WGe2 (space group No. 139), (110) in-plane biaxial strain of +1.2% by optB88-vdW → average DOS within approximately ±0.2 eV of the Fermi level 0.348 states/eV per atom, avg. Fermi velocity v_F 4.516 10⁵ m/s, strain energy 5.206 meV per atom, direction-averaged in-plane stress σ_ip (positive for tension) 4.048 GPa
Ru3Ge (space group No. 221) by MS-B86bl → average DOS within approximately ±0.2 eV of the Fermi level 1.308 states/eV per atom, avg. Fermi velocity v_F 2.761 10⁵ m/s, spin polarization near E_F -3.16 %, maximum spin magnetic moment on a single atom 0.613 Bohr magnetons
TaMo8 (space group No. 139), at 3 GPa by PBEsol (remark: doubtful: the k-mesh, or the interpolation on it, may be too coarse) → average DOS within approximately ±0.2 eV of the Fermi level 0.551 states/eV per atom
Au3AsSSe3 (space group No. 8) by PBEsol → average DOS within approximately ±0.2 eV of the Fermi level 0.455 states/eV per atom
B5N4Sb (space group No. 44), lattice parameters set to B5N4As values by WC → average DOS within approximately ±0.2 eV of the Fermi level 0.103 states/eV per atom
Au3AsSeS2 (space group No. 8) by optB88-vdW (remark: doubtful) → average DOS within approximately ±0.2 eV of the Fermi level 0.070 states/eV per atom
AlAsS2 (space group P2/c), at 3 GPa by r2SCAN → average DOS within approximately ±0.2 eV of the Fermi level 0.151 states/eV per atom
AuAg2Te2 (space group No. 12), (010) in-plane biaxial strain of +1.2% by HSE06 → average DOS within approximately ±0.2 eV of the Fermi level 0.130 states/eV per atom
MnGa2Al6 (space group P-62m), -1% uniaxial strain along [0001] by r2SCAN → average DOS within approximately ±0.2 eV of the Fermi level 0.283 states/eV per atom, strain energy 0.624 meV per atom, uniaxial stress (tension positive) -1.245 GPa
V4CuNi3 (space group Fmm2), +0.75% biaxial strain in the (001) plane by PBEsol → average DOS within approximately ±0.2 eV of the Fermi level 1.150 states/eV per atom, strain energy 1.433 meV per atom, direction-averaged in-plane stress σ_ip (positive for tension) 2.743 GPa
rhombohedral P, uniaxial strain ε = -0.5% along [1-100] by r2SCAN → average DOS within approximately ±0.2 eV of the Fermi level 0.143 states/eV per atom
TiPt7 (space group No. 139), (001) plane strained biaxially by +1%, remaining dimensions unchanged by BEEF-vdW → average DOS within approximately ±0.2 eV of the Fermi level 0.979 states/eV per atom, strain energy 4.370 meV per atom, direction-averaged in-plane stress σ_ip (positive for tension) 4.415 GPa
Ba2ZnAg3Sn4 (space group No. 115) by PBEsol → average DOS within approximately ±0.2 eV of the Fermi level 0.443 states/eV per atom
NbAu2 (space group No. 191) by PBEsol → average DOS within approximately ±0.2 eV of the Fermi level 0.330 states/eV per atom, avg. Fermi velocity v_F 5.867 10⁵ m/s, modulus of rigidity (Hill average) 73.96 GPa, Hill-averaged Young's modulus 198.2 GPa, elastic stiffness c11 338.6 GPa, elastic stiffness c12 180.6 GPa
V3PtB4 (space group No. 47), (001) in-plane biaxial strain of +3% by PBEsol → average DOS within approximately ±0.2 eV of the Fermi level 0.751 states/eV per atom, strain energy 20.80 meV per atom, direction-averaged in-plane stress σ_ip (positive for tension) 12.27 GPa
B2 CaCd by MVS → average DOS within approximately ±0.2 eV of the Fermi level 0.582 states/eV per atom, avg. Fermi velocity v_F 8.175 10⁵ m/s